Crystal	Symmetry	Case	Theory	Remark	Result
Al(CH₃)₂Cl₂ adsorbed on the Al/Ni-terminated NiAl(110) surface	-	-	rev-vdW-DF2	this method missed its lab check	formation energy (against Al(s), CH4(g), HCl(g) and H2(g)) -2.00 eV
indium gallium zinc oxide	P2/m	Zn–Zn defect pair (Zn_Ga–Zn_Ga), Ga and Zn ordered in rows, charge 0, spin 1, about C2h symmetry, nucleus: Zn with 4 O at 1.93 to 2.01 Å, part of the defect, 2.01 Å from the atom with the most spin, mean of 2 alike	r2SCAN on HSE06 geometries	the isotropic part lacks core polarization	isotropic ⁶⁷Zn hyperfine coupling a -20.9 MHz; axial ⁶⁷Zn hyperfine coupling b (A∥ = a + 2b) 3.44 MHz